Simulation summary

## orthorhombic HfZr2O (Pnna), neutral Zr_i center, vs. pure elements, 32 atoms/cell
DFT (LDA) results
remark: doubtful: it includes the strain energy of another functional's geometry
formation energy E_f: 2.93 eV

## monoclinic Hf4SnSe9Te (Cm), neutral Sn_Hf center (site 1 of 4), vs. pure elements, 30 atoms/cell
PET-OMat-S+D3(BJ) (machine-learned potential) results
formation energy E_f: 3.22 eV

## orthorhombic Ga3P2As (Pmn2_1), neutral Va_Ga center (next to 3 As and 1 P), vs. pure elements, 24 atoms/cell
DFT-HSE06 results
remark: doubtful: it includes the strain energy of another functional's geometry
formation energy E_f: 4.38 eV

## ScInTe2 (R3m), neutral H interstitial, 28-atom cell, from the pure elements
DFT-PBEsol results
formation energy E_f: 0.37 eV

## monoclinic Ga6P3As2Sb (Pm), neutral Va_Ga center (site 3 of 6), vs. pure elements, 24 atoms/cell
DFT-PBEsol results
formation energy E_f: 2.65 eV

## MgZn6O7 (R3), neutral Zn vacancy (site 1 of 2), 28-atom cell, from the pure elements
DFT-PBEsol results
formation energy E_f: 5.66 eV

## cubic Laves phase YbCo2, neutral Co_Yb center, 24-atom host supercell, Co-rich regime
DFT-r2SCAN results
remark: doubtful: it includes the strain energy of another functional's geometry
formation energy E_f: 0.66 eV

## HfTa7C8 (P2/m), neutral Ta vacancy (site 1 of 5), 32-atom cell, from the pure elements
DFT-PBEsol results
formation energy E_f: 4.76 eV

## tetragonal La4AgAl (P4/mmm), neutral Ag_La center (next to 4 Ag, 1 Al and 9 La), vs. pure elements, 24 atoms/cell
PET-OMat-S (machine-learned potential) results
formation energy E_f: -0.07 eV

## monoclinic Sc2CoSi2 (C2/m), neutral Va_Sc center (10-fold site), vs. pure elements, 30 atoms/cell
DFT-PBEsol results
formation energy E_f: 3.85 eV

## tetragonal W2RhAl5 (P4/mmm), neutral Va_Al center (next to 6 Al, 2 Rh and 4 W), vs. pure elements, 32 atoms/cell
SCAN results
remark: doubtful: it includes the strain energy of another functional's geometry
formation energy E_f: 2.35 eV

## alpha-lithium nitridovanadate, neutral Va_Li center (next to 4 Li, 4 N and 2 V), vs. pure elements, 48 atoms/cell
DFT-PBEsol results
formation energy E_f: 2.28 eV

## Ga3Al2P4Sb (Imm2), neutral P-on-Ga antisite (site 1 of 3), 50-atom cell, from the pure elements
DFT-HSE06 results
formation energy E_f: 3.16 eV

## orthorhombic TiPtPd (Pnma), neutral Va_Pd center, vs. pure elements, 24 atoms/cell
DFT-PBEsol results
formation energy E_f: 1.98 eV

## rhombohedral Pd3Tl2Se2 (R-3m), neutral Va_Tl center (8-fold site), vs. pure elements, 28 atoms/cell
DFT-r2SCAN results
formation energy E_f: 1.50 eV

## orthorhombic Ba4MnTaO8 (Cmmm), neutral Va_O center (next to 1 Mn and 1 Ta), vs. pure elements, 28 atoms/cell
DFT-r2SCAN results
formation energy E_f: 5.46 eV

## hexagonal V4AuAlC2 (P-6m2), neutral Au_Al center, vs. pure elements, 32 atoms/cell
PET-OMat-S (machine-learned potential) results
formation energy E_f: 0.35 eV

## rhombohedral HfSn3S7Se (R3m), neutral Va_S center (site 2 of 3), vs. pure elements, 24 atoms/cell
DFT-PBEsol results
formation energy E_f: 1.31 eV

## triclinic SrLaO (P-1), neutral Va_La center (site 1 of 2), vs. pure elements, 36 atoms/cell
PET-OMAD-S (machine-learned potential) results
remark: doubtful: it relaxed to a cell whose proportions differ from the given one's by over 8%
formation energy E_f: 2.93 eV

## Ag2AuSn (P4/mmm), neutral Au vacancy, 32-atom cell, from the pure elements
PET-OMat-S (machine-learned potential) results
formation energy E_f: 0.38 eV

## monoclinic ordered In0.5Ga0.5P0.375As0.625 (Pm), neutral As_In center (site 4 of 4), vs. pure elements, 32 atoms/cell
DFT-HSE06 results
remark: doubtful: it includes the strain energy of another functional's geometry
formation energy E_f: 1.83 eV

## cubic Ba2CrNbO6 (Fm-3m), neutral Va_Ba center, vs. pure elements, 40 atoms/cell
DFT-PBEsol results
remark: not the ground state
formation energy E_f: 6.15 eV

## tetragonal Zr3Au2Al (I4_1/amd), neutral Al_Au center, vs. pure elements, 48 atoms/cell
DFT-HSE06 results
remark: doubtful: it includes the strain energy of another functional's geometry
formation energy E_f: -0.24 eV

## tetragonal ordered PdNiGe0.5Si0.5 (P4mm), neutral Va_Pd center (next to 4 Ge, 4 Ni, 4 Pd and 1 Si), vs. pure elements, 24 atoms/cell
r²SCAN+rVV10 results
formation energy E_f: 1.81 eV

## Ba2Ag6As5 (I4/mmm), neutral As vacancy (site 1 of 3), 26-atom cell, from the pure elements
DFT-r2SCAN results
formation energy E_f: 1.19 eV

## triclinic Rh7In3 (P-1), neutral Va_In center (next to 12 Rh), 30-atom host supercell, In-rich regime
DFT-r2SCAN results
formation energy E_f: 3.47 eV

## monoclinic NiAg8In5 (Pm), neutral Ni_Ag center (site 7 of 8), vs. pure elements, 28 atoms/cell
DFT-PBEsol results
formation energy E_f: 0.31 eV

## tetragonal HfGaS (P4/nmm), neutral S_i center, vs. pure elements, 48 atoms/cell
DFT-PBEsol results
formation energy E_f: 1.27 eV

## trigonal Hg2ZnSeTe2 (P3m1), neutral Se_Hg center (next to 4 Te), vs. pure elements, 24 atoms/cell
optB88-vdW results
remark: doubtful: it includes the strain energy of another functional's geometry
formation energy E_f: 1.43 eV

## Hf2ZrNi4Si4 (C2/m), neutral Si interstitial, 33-atom cell, from the pure elements
DFT-r2SCAN results
formation energy E_f: 2.90 eV

## rhombohedral Zr3TaC2N2 (R-3m), neutral N_C center, vs. pure elements, 32 atoms/cell
r²SCAN+SOC results
remark: doubtful: it includes the strain energy of another functional's geometry
formation energy E_f: -1.19 eV

## triclinic ordered GeS0.125Se0.75Te0.125 (P1), neutral Va_Ge center (site 4 of 8), vs. pure elements, 32 atoms/cell
DFT-r2SCAN results
remark: doubtful: it relaxed to a cell whose proportions differ from the given one's by over 8%
formation energy E_f: 0.27 eV